First-principles data

DFT (PBEsol) gives geikielite (MgTiO$_{3}$) (-3% strain applied along the [0001] axis) an energy relative to the unstrained structure of 6.871 meV/atom and a uniaxial stress σ (positive in tension) of -7.078 GPa.
PET-OMAD-S (machine-learned potential) gives ordered Ta$_{2}$V$_{3}$Ge$_{0.5}$Si$_{0.5}$ (space group P$\bar{3}$m1) ((0001)-plane biaxial strain: +2%) an energy relative to the unstrained structure of 9.721 meV/atom and an average in-plane normal stress (+ tensile, − compressive) of 5.227 GPa.
r2SCAN meta-GGA gives Ba2ScTaO6 (space group P4/mmm) (-0.5% uniaxial strain along [001]) an energy relative to the unstrained structure of 0.352 meV/atom and a uniaxial stress σ (positive in tension) of -1.209 GPa.
OFR2 gives hcp Al (space group P63/mmc) (-0.8% uniaxial strain along [0001]) (remark: doubtful: the k-mesh, or the interpolation on it, may be too coarse) an energy relative to the unstrained structure of 0.671 meV/atom and a uniaxial stress σ (positive in tension) of -1.640 GPa.